Computed values

Task: estimate the DFT (r2SCAN) result for Zn-substituted polar orthorhombic ZrO2 with Zn on 3.12% of cation sites and 1.56% of the O sites vacant to compensate it (in-plane lattice fixed to the polar phase's (001) plane at -2% biaxial strain, most stable orientation of this phase, one Zr31ZnO63 special quasirandom structure) (remark: not checked against measurements).
Answer: shortest axis of the pseudocubic unit cell 4.968 angstrom, b_pc (a_pc ≤ b_pc ≤ c_pc) 5.174 angstrom and max(a_pc, b_pc, c_pc) 5.302 angstrom

Task: estimate the r2SCAN+rVV10 result for Ba-doped m-HfO2 (P21/c), 6.25 cat% Ba, with 3.12% compensating O vacancies (in-plane lattice fixed to the polar phase's (111) plane at -2% biaxial strain, most stable orientation of this phase, one Hf30Ba2O62 special quasirandom structure) (remark: not checked against measurements; the monoclinic phase is strongly distorted).
Answer: shortest axis of the pseudocubic unit cell 5.060 angstrom, b_pc (a_pc ≤ b_pc ≤ c_pc) 5.169 angstrom and max(a_pc, b_pc, c_pc) 5.328 angstrom

Task: estimate the hybrid DFT (HSE06) result for Ga/P co-doped tetragonal Hf0.5Zr0.5O2 (P42/nmc) with 6.25% Ga and 6.25% P on the cation sites (fully relaxed, single Hf14Zr14Ga2P2O64 SQS) (remark: not checked against measurements; the tetragonal cell is distorted, and is tetragonal only on average).
Answer: shortest axis of the pseudocubic unit cell 5.048 angstrom, b_pc (a_pc ≤ b_pc ≤ c_pc) 5.078 angstrom and max(a_pc, b_pc, c_pc) 5.208 angstrom

Q: What does DFT (PBEsol) give for the orthorhombic antipolar polymorph of ZrO2 with Pbca symmetry (film constrained in plane to the (101) net of the polar phase, biaxially strained by -1%, in its own energetically favored orientation) (remark: not checked against measurements)?
A: The shortest axis of the pseudocubic unit cell is 5.000 angstrom, the b_pc (a_pc ≤ b_pc ≤ c_pc) is 5.062 angstrom and the max(a_pc, b_pc, c_pc) is 5.242 angstrom.

Task: estimate the r2SCAN+rVV10 result for monoclinic (P21/c) HfO2 with Mg on 6.25% of the cation sites and Nb on 12.5% of the cation sites (stress-free, one quasi-random Hf26Nb4Mg2O64 cell) (remark: not checked against measurements).
Answer: shortest axis of the pseudocubic unit cell 5.063 angstrom, b_pc (a_pc ≤ b_pc ≤ c_pc) 5.162 angstrom and max(a_pc, b_pc, c_pc) 5.240 angstrom

Q: What does hybrid DFT (HSE06) give for tetragonal (P42/nmc) ZrO2 with Ba on 6.25% of the cation sites and Ta on 12.5% of the cation sites (stress-free, one quasi-random Zr26Ta4Ba2O64 cell) (remark: not checked against measurements; the tetragonal cell is distorted, and is tetragonal only on average)?
A: The shortest axis of the pseudocubic unit cell is 5.148 angstrom, the b_pc (a_pc ≤ b_pc ≤ c_pc) is 5.177 angstrom and the max(a_pc, b_pc, c_pc) is 5.193 angstrom.

Task: estimate the DFT-LDA result for antipolar orthorhombic Pbca ZrO2 with cation fractions of 6.25% aluminum and 3.12% tungsten (fully relaxed, single Zr29Al2WO64 SQS) (remark: not checked against measurements).
Answer: shortest axis of the pseudocubic unit cell 4.957 angstrom, b_pc (a_pc ≤ b_pc ≤ c_pc) 5.010 angstrom and max(a_pc, b_pc, c_pc) 5.180 angstrom

Q: What does DFT (PBEsol) give for cation-anion co-doped m-ZrO2 (P21/c), Al on 6.25% of cation sites, Cl on 3.12% of anion sites (fully relaxed, single Zr30Al2O62Cl2 SQS) (remark: not checked against measurements)?
A: The shortest axis of the pseudocubic unit cell is 5.146 angstrom, the b_pc (a_pc ≤ b_pc ≤ c_pc) is 5.168 angstrom and the max(a_pc, b_pc, c_pc) is 5.367 angstrom.

Task: estimate the DFT-LDA result for Sr-substituted polar orthorhombic Hf0.5Zr0.5O2 with Sr on 3.12% of cation sites and 1.56% of the O sites vacant to compensate it (in-plane lattice fixed to the polar phase's (001) plane at +2% biaxial strain, most stable orientation of this phase, one Zr16Hf15SrO63 special quasirandom structure) (remark: not checked against measurements).
Answer: shortest axis of the pseudocubic unit cell 4.939 angstrom, b_pc (a_pc ≤ b_pc ≤ c_pc) 5.103 angstrom and max(a_pc, b_pc, c_pc) 5.311 angstrom

Q: What does DFT (r2SCAN) give for antipolar orthorhombic (Pbca) Hf0.5Zr0.5O2 with N on 3.12% of the anion sites and F on 3.12% of the anion sites (fully relaxed, single Hf16Zr16O60N2F2 SQS) (remark: not checked against measurements)?
A: The shortest axis of the pseudocubic unit cell is 5.035 angstrom, the b_pc (a_pc ≤ b_pc ≤ c_pc) is 5.097 angstrom and the max(a_pc, b_pc, c_pc) is 5.250 angstrom.

Task: estimate the DFT (r2SCAN) result for t-phase Hf0.25Zr0.75O2 (P42/nmc) with 6.25% Sr (cation-site basis) and 3.12% compensating O vacancies (O-site basis) (fully relaxed, single Zr23Hf7Sr2O62 SQS) (remark: not checked against measurements; the tetragonal cell is distorted, and is tetragonal only on average; nearer to cubic than to tetragonal).
Answer: shortest axis of the pseudocubic unit cell 5.137 angstrom, b_pc (a_pc ≤ b_pc ≤ c_pc) 5.147 angstrom and max(a_pc, b_pc, c_pc) 5.168 angstrom

Q: What does DFT (r2SCAN) give for tetragonal (P42/nmc) Hf0.5Zr0.5O2 with Ba on 6.25% of the cation sites and Nb on 12.5% of the cation sites (stress-free, one quasi-random Hf13Zr13Nb4Ba2O64 cell) (remark: not checked against measurements; the tetragonal cell is distorted, and is tetragonal only on average)?
A: The shortest axis of the pseudocubic unit cell is 5.110 angstrom, the b_pc (a_pc ≤ b_pc ≤ c_pc) is 5.164 angstrom and the max(a_pc, b_pc, c_pc) is 5.403 angstrom.

Task: estimate the DFT (r2SCAN) result for Ti-doped tetragonal Hf0.25Zr0.75O2 (P42/nmc) with 3.12% of the cation sites substituted (fully relaxed, single Zr24Hf7TiO64 SQS) (remark: not checked against measurements).
Answer: shortest axis of the pseudocubic unit cell 5.079 angstrom, b_pc (a_pc ≤ b_pc ≤ c_pc) 5.079 angstrom and max(a_pc, b_pc, c_pc) 5.221 angstrom

Q: What does r2SCAN+rVV10 give for antipolar orthorhombic (Pbca) ZrO2 with Ge on 3.12% of the cation sites and Ti on 3.12% of the cation sites (stress-free, one quasi-random Zr30GeTiO64 cell) (remark: not checked against measurements)?
A: The shortest axis of the pseudocubic unit cell is 5.018 angstrom, the b_pc (a_pc ≤ b_pc ≤ c_pc) is 5.067 angstrom and the max(a_pc, b_pc, c_pc) is 5.235 angstrom.

Q: What does r2SCAN+rVV10 give for orthorhombic antipolar ZrO2 (space group No. 61, Pbca) containing terbium on 18.8% of its cation sites and charge-balancing oxygen vacancies on 4.69% of its O sites (fully relaxed, single Zr26Tb6O61 SQS) (remark: not checked against measurements; the antipolar phase is strongly distorted; a more distorted form of the stress-free antipolar phase is lower)?
A: The shortest axis of the pseudocubic unit cell is 5.106 angstrom, the b_pc (a_pc ≤ b_pc ≤ c_pc) is 5.166 angstrom and the max(a_pc, b_pc, c_pc) is 5.265 angstrom.

Task: estimate the r2SCAN+rVV10 result for La-doped Pbcn HfO2 (6.25 cat.% La) with compensating O vacancies on 1.56% of O sites (in-plane lattice fixed to the polar phase's (001) plane at -1% biaxial strain, most stable orientation of this phase, one Hf30La2O63 special quasirandom structure) (remark: not checked against measurements).
Answer: shortest axis of the pseudocubic unit cell 4.993 angstrom, b_pc (a_pc ≤ b_pc ≤ c_pc) 5.211 angstrom and max(a_pc, b_pc, c_pc) 5.624 angstrom

Task: estimate the DFT (PBEsol) result for orthorhombic antipolar Hf0.5Zr0.5O2 (space group No. 61, Pbca) containing lanthanum on 12.5% of its cation sites and charge-balancing oxygen vacancies on 3.12% of its O sites (in-plane lattice fixed to the polar phase's (111) plane at 0% biaxial strain, most stable orientation of this phase, one Hf14Zr14La4O62 special quasirandom structure) (remark: not checked against measurements).
Answer: shortest axis of the pseudocubic unit cell 5.076 angstrom, b_pc (a_pc ≤ b_pc ≤ c_pc) 5.161 angstrom and max(a_pc, b_pc, c_pc) 5.276 angstrom

Q: What does r2SCAN+rVV10 give for orthorhombic antipolar ZrO2 (space group No. 61, Pbca) containing neodymium on 6.25% of its cation sites and charge-balancing oxygen vacancies on 1.56% of its O sites (in-plane lattice fixed to the polar phase's (001) plane at 0% biaxial strain, most stable orientation of this phase, one Zr30Nd2O63 special quasirandom structure) (remark: not checked against measurements)?
A: The shortest axis of the pseudocubic unit cell is 5.083 angstrom, the b_pc (a_pc ≤ b_pc ≤ c_pc) is 5.108 angstrom and the max(a_pc, b_pc, c_pc) is 5.295 angstrom.

Task: estimate the DFT (PBEsol) result for orthorhombic antipolar ZrO2 (space group No. 61, Pbca) containing magnesium on 6.25% of its cation sites and charge-balancing oxygen vacancies on 3.12% of its O sites (in-plane lattice fixed to the polar phase's (001) plane at +2% biaxial strain, most stable orientation of this phase, one Zr30Mg2O62 special quasirandom structure) (remark: not checked against measurements).
Answer: shortest axis of the pseudocubic unit cell 4.951 angstrom, b_pc (a_pc ≤ b_pc ≤ c_pc) 5.157 angstrom and max(a_pc, b_pc, c_pc) 5.332 angstrom

Task: estimate the DFT (r2SCAN) result for P42/nmc tetragonal Hf0.5Zr0.5O2:(Al,H), Al on 6.25% of cation sites, H on 3.12% of anion sites (fully relaxed, single Hf15Zr15Al2O62H2 SQS) (remark: not checked against measurements; the tetragonal cell is distorted, and is tetragonal only on average).
Answer: shortest axis of the pseudocubic unit cell 5.067 angstrom, b_pc (a_pc ≤ b_pc ≤ c_pc) 5.068 angstrom and max(a_pc, b_pc, c_pc) 5.232 angstrom

Task: estimate the r2SCAN+rVV10 result for antipolar orthorhombic (Pbca) HfO2 with uncompensated vacancies on 3.12% of the O sites (clamped to the polar phase's (001) plane at -2% biaxial strain, in its own lowest orientation, Hf32O62 cell) (remark: not checked against measurements).
Answer: shortest axis of the pseudocubic unit cell 4.915 angstrom, b_pc (a_pc ≤ b_pc ≤ c_pc) 5.126 angstrom and max(a_pc, b_pc, c_pc) 5.220 angstrom

Q: What does DFT (PBEsol) give for monoclinic (P21/c) ZrO2 with La on 3.12% of the cation sites, Sc on 3.12% of the cation sites and compensating vacancies on 1.56% of the O sites (stress-free, one quasi-random Zr30LaScO63 cell) (remark: not checked against measurements)?
A: The shortest axis of the pseudocubic unit cell is 5.140 angstrom, the b_pc (a_pc ≤ b_pc ≤ c_pc) is 5.221 angstrom and the max(a_pc, b_pc, c_pc) is 5.305 angstrom.

Q: What does DFT-LDA give for the orthorhombic antipolar polymorph of Hf0.5Zr0.5O2 with Pbca symmetry (in-plane lattice fixed to the polar phase's (101) plane at -2% biaxial strain, most stable orientation of this phase, one Hf16Zr16O64 special quasirandom structure) (remark: not checked against measurements)?
A: The shortest axis of the pseudocubic unit cell is 4.897 angstrom, the b_pc (a_pc ≤ b_pc ≤ c_pc) is 5.000 angstrom and the max(a_pc, b_pc, c_pc) is 5.187 angstrom.

Q: What does hybrid DFT (HSE06) give for t-phase Hf0.75Zr0.25O2 (P42/nmc) with 3.12% Mg (cation-site basis) and 1.56% compensating O vacancies (O-site basis) (fully relaxed, single Hf23Zr8MgO63 SQS) (remark: not checked against measurements)?
A: The shortest axis of the pseudocubic unit cell is 5.066 angstrom, the b_pc (a_pc ≤ b_pc ≤ c_pc) is 5.066 angstrom and the max(a_pc, b_pc, c_pc) is 5.178 angstrom.

Q: What does DFT-LDA give for orthorhombic antipolar ZrO2 (space group No. 61, Pbca) containing barium on 6.25% of its cation sites and charge-balancing oxygen vacancies on 3.12% of its O sites (in-plane lattice fixed to the polar phase's (111) plane at 0% biaxial strain, most stable orientation of this phase, one Zr30Ba2O62 special quasirandom structure) (remark: not checked against measurements)?
A: The shortest axis of the pseudocubic unit cell is 4.987 angstrom, the b_pc (a_pc ≤ b_pc ≤ c_pc) is 5.097 angstrom and the max(a_pc, b_pc, c_pc) is 5.258 angstrom.

Task: estimate the DFT (PBEsol) result for P21/c HfO2 with 6.25% of the cations replaced by Ca and 12.5% by Ta (fully relaxed, single Hf26Ta4Ca2O64 SQS) (remark: not checked against measurements).
Answer: shortest axis of the pseudocubic unit cell 5.102 angstrom, b_pc (a_pc ≤ b_pc ≤ c_pc) 5.175 angstrom and max(a_pc, b_pc, c_pc) 5.268 angstrom

Task: estimate the DFT-LDA result for antipolar o-ZrO2 (Pbca) doped with 6.25 cat.% Nb and with N on 3.12% of the anion sites (fully relaxed, single Zr30Nb2O62N2 SQS) (remark: not checked against measurements).
Answer: shortest axis of the pseudocubic unit cell 4.977 angstrom, b_pc (a_pc ≤ b_pc ≤ c_pc) 5.024 angstrom and max(a_pc, b_pc, c_pc) 5.206 angstrom

Q: What does DFT-LDA give for orthorhombic antipolar Hf0.5Zr0.5O2 (space group No. 61, Pbca) containing lutetium on 6.25% of its cation sites and charge-balancing oxygen vacancies on 1.56% of its O sites (in-plane lattice fixed to the polar phase's (111) plane at +2% biaxial strain, most stable orientation of this phase, one Hf15Zr15Lu2O63 special quasirandom structure) (remark: not checked against measurements)?
A: The shortest axis of the pseudocubic unit cell is 5.028 angstrom, the b_pc (a_pc ≤ b_pc ≤ c_pc) is 5.079 angstrom and the max(a_pc, b_pc, c_pc) is 5.233 angstrom.

Task: estimate the DFT (PBEsol) result for antipolar orthorhombic Pbca HfO2 with cation fractions of 6.25% aluminum and 6.25% phosphorus (fully relaxed, single Hf28Al2P2O64 SQS) (remark: not checked against measurements).
Answer: shortest axis of the pseudocubic unit cell 4.998 angstrom, b_pc (a_pc ≤ b_pc ≤ c_pc) 5.055 angstrom and max(a_pc, b_pc, c_pc) 5.152 angstrom

Q: What does hybrid DFT (HSE06) give for P21/c Hf0.5Zr0.5O2 with 6.25% of the cations replaced by Mg and 6.25% by W (fully relaxed, single Hf14Zr14Mg2W2O64 SQS) (remark: not checked against measurements)?
A: The shortest axis of the pseudocubic unit cell is 5.122 angstrom, the b_pc (a_pc ≤ b_pc ≤ c_pc) is 5.159 angstrom and the max(a_pc, b_pc, c_pc) is 5.301 angstrom.

Q: What does r2SCAN+rVV10 give for orthorhombic antipolar Hf0.5Zr0.5O2 (space group No. 61, Pbca) containing aluminum on 12.5% of its cation sites and charge-balancing oxygen vacancies on 3.12% of its O sites (in-plane lattice fixed to the polar phase's (111) plane at +2% biaxial strain, most stable orientation of this phase, one Hf14Zr14Al4O62 special quasirandom structure) (remark: not checked against measurements)?
A: The shortest axis of the pseudocubic unit cell is 5.010 angstrom, the b_pc (a_pc ≤ b_pc ≤ c_pc) is 5.097 angstrom and the max(a_pc, b_pc, c_pc) is 5.228 angstrom.

Task: estimate the DFT-LDA result for In-substituted polar orthorhombic HfO2 with In on 6.25% of cation sites and 1.56% of the O sites vacant to compensate it (in-plane lattice fixed to the polar phase's (111) plane at +2% biaxial strain, most stable orientation of this phase, one Hf30In2O63 special quasirandom structure) (remark: not checked against measurements).
Answer: shortest axis of the pseudocubic unit cell 5.027 angstrom, b_pc (a_pc ≤ b_pc ≤ c_pc) 5.042 angstrom and max(a_pc, b_pc, c_pc) 5.235 angstrom